Simulation summary

An O atom (bonded to 1 Ga and 3 Zn; 3.30 Å from the defect) at interstitial H (charge -1; as H on metal; nearest metals Zn at 1.6 Å, Ga at 2.6 Å, Zn at 2.7 Å, Zn at 3.0 Å and Ga at 3.0 Å) in amorphous gallium-zinc oxide (1:5 Ga:Zn) was studied in LAK on r2SCAN geometries (remark: such values missed their lab check; a learned potential made the glass; usually not the lowest form at this charge; includes a lasting rearrangement of the glass), where its ¹⁷O NMR quadrupolar coupling parameter C_Q equals 5.02 MHz.
An O atom (bonded to 3 Ga at 1.84 to 1.99 Å) (the lower in coupling of 2 such) in amorphous Ga2O3 (defect-free, melt-quenched sample 8) was studied in r²SCAN (remark: such values missed their lab check; a learned potential made the glass), where its ¹⁷O NMR quadrupolar coupling parameter C_Q equals 4.98 MHz and its quadrupole asymmetry parameter η equals 0.52.
Within HSE06 on r2SCAN geometries, an O atom (bonded to 3 In at 2.09 to 2.14 Å) in amorphous indium-zinc oxide (5:1 In:Zn) (defect-free, melt-quenched sample 5) (remark: such values missed their lab check; a learned potential made the glass) is found to have a ¹⁷O NMR quadrupolar coupling parameter C_Q of 4.96 MHz.
An O atom (bonded to 2 Ga and 1 Zn; 3.46 Å from the defect) at interstitial H (charge -1; as H on metal; nearest metals Zn at 1.7 Å, Zn at 1.7 Å, Ga at 3.1 Å, Ga at 3.2 Å and Ga at 3.4 Å) in amorphous gallium-zinc oxide (1:1 Ga:Zn) was studied in HSE06 on r2SCAN geometries (remark: such values missed their lab check; a learned potential made the glass; usually not the lowest form at this charge; the sign means little, as η is near 1), where its ¹⁷O NMR quadrupolar coupling parameter C_Q equals -4.60 MHz.
An O atom (bonded to 2 Ga and 1 Zn at 1.84 to 1.97 Å) in amorphous gallium-zinc oxide (2:1 Ga:Zn) (defect-free, melt-quenched sample 5) was studied in r²SCAN (remark: such values missed their lab check; a learned potential made the glass), where its ¹⁷O NMR quadrupolar coupling parameter C_Q equals 5.37 MHz and its quadrupole asymmetry parameter η equals 0.20.
Within HSE06 on r2SCAN geometries, an O atom (bonded to 3 In; 3.57 Å from the defect) at interstitial H (charge -1; as H on metal; nearest metals In at 1.8 Å, In at 2.8 Å, Zn at 2.9 Å, Ga at 3.2 Å and In at 3.2 Å) in amorphous 10:1:1 indium-gallium-zinc oxide (remark: such values missed their lab check; a learned potential made the glass; usually not the lowest form at this charge; includes a lasting rearrangement of the glass; the sign means little, as η is near 1) is found to have a ¹⁷O NMR quadrupolar coupling parameter C_Q of 5.03 MHz.
An O atom (neighbours In at 2.15 Å (which has 5 O), In at 2.16 Å (6 O), In at 2.18 Å (6 O), In at 2.42 Å (5 O); 2.75 Å from the defect) at an O vacancy (charge 0; the missing O was bonded to 4 In; nearest metals In at 1.8 Å, In at 1.9 Å, In at 2.2 Å, In at 2.9 Å and In at 3.5 Å) in amorphous In2O3 was studied in r²SCAN (remark: such values missed their lab check; a learned potential made the glass; it may ionize in a larger cell), where its ¹⁷O NMR quadrupolar coupling parameter C_Q equals -2.51 MHz and its quadrupole asymmetry parameter η equals 0.57.
Within r²SCAN, an O atom (bonded to 3 Ga and 1 Zn at 1.96 to 2.01 Å) in amorphous 1:4:1 indium-gallium-zinc oxide (defect-free, melt-quenched sample 5) (remark: such values missed their lab check; a learned potential made the glass) is found to have a ¹⁷O NMR quadrupolar coupling parameter C_Q of -2.81 MHz and a quadrupole asymmetry parameter η of 0.12.